Simulation summary

Q: What does r2SCAN+SOC give for Ti$_{2}$IrRh$_{3}$Sn$_{2}$ (C222)?
A: The electronic DOS in a window of about ±0.4 eV centered on the Fermi energy is 0.492 states/eV per atom and the ΔH$_{mix}$ relative to TiRh$_{2}$Sn (I4/mmm) and TiIr$_{2}$Sn (I4/mmm) is -6.609 meV atom⁻¹.

Q: What does HSE give for scandium rhodium copper boride (ScRh2CuB) (No. 123)?
A: The electronic DOS in a window of about ±0.4 eV centered on the Fermi energy is 0.223 states/eV per atom and the Γ-point frequency of the computational cell's topmost phonon branch is 705.8 cm-1.

Task: estimate the r²SCAN result for Ti$_{3}$RuNiCu (P4mm).
Answer: electronic DOS in a window of about ±0.4 eV centered on the Fermi energy 0.979 states/eV per atom and Γ-point frequency of the computational cell's topmost phonon branch 301.6 cm-1

Q: What does DFT-LDA give for Mg$_{3}$Hg$_{3}$Zn$_{2}$O$_{8}$ (P4mm)?
A: The electronic DOS in a window of about ±0.4 eV centered on the Fermi energy is 0.081 states/eV per atom.

Task: estimate the rVV10 result for monoclinic niobium ditelluride.
Answer: electronic DOS in a window of about ±0.4 eV centered on the Fermi energy 0.461 states/eV per atom

Task: estimate the SOGGA result for SnGe$_{5}$ (Cm).
Answer: electronic DOS in a window of about ±0.4 eV centered on the Fermi energy 0.086 states/eV per atom

Q: What does AM05 give for Ba$_{3}$La$_{3}$AlGa$_{2}$Si$_{3}$ (C2)?
A: The electronic DOS in a window of about ±0.4 eV centered on the Fermi energy is 0.727 states/eV per atom.

Q: What does DFT-LDA give for Y$_{6}$BiO$_{12}$ (R$\bar{3}$) (-1.6% uniaxial strain along [0001])?
A: The electronic DOS in a window of about ±0.4 eV centered on the Fermi energy is 0.575 states/eV per atom.

Task: estimate the HSE result for LaLuAg$_{2}$O$_{2}$ (Imma).
Answer: electronic DOS in a window of about ±0.4 eV centered on the Fermi energy 0.195 states/eV per atom and Γ-point frequency of the computational cell's topmost phonon branch 584.1 cm-1

Task: estimate the GGA-PBEsol result for CaYIr$_{3}$Rh (R3m).
Answer: electronic DOS in a window of about ±0.4 eV centered on the Fermi energy 0.772 states/eV per atom, Voigt–Reuss–Hill shear modulus 75.46 GPa, modulus of elasticity (Hill average) 200.1 GPa, Γ-point frequency of the computational cell's topmost phonon branch 242.0 cm-1, ΔH$_{mix}$ relative to CaYIr$_{4}$ (F$\bar{4}$3m) and CaYRh$_{4}$ (F$\bar{4}$3m) -8.215 meV atom⁻¹ and Hill-averaged Poisson ratio 0.326

Task: estimate the r2SCAN+rVV10 result for Ru2NiAl2 (I4mm).
Answer: electronic DOS in a window of about ±0.4 eV centered on the Fermi energy 1.004 states/eV per atom

Q: What does r²SCAN give for Ta2NbSi2 (P4/mbm)?
A: The electronic DOS in a window of about ±0.4 eV centered on the Fermi energy is 0.509 states/eV per atom, the Γ-point frequency of the computational cell's topmost phonon branch is 476.6 cm-1 and the ΔH$_{mix}$ relative to Nb$_{3}$Si$_{2}$ (P4/mbm) and Ta$_{3}$Si$_{2}$ (P4/mbm) is 17.23 meV atom⁻¹.